Computed values

* ordered Mg0.5Hg0.5S (Cm): PET-OMAD-S (machine-learned potential) bulk modulus 53 GPa
* ilmenite-type ZnGeO3(10-11) surface, t_film = 16.5 Å: r²SCAN+D3(BJ) valence band maximum below the vacuum level 7.3 eV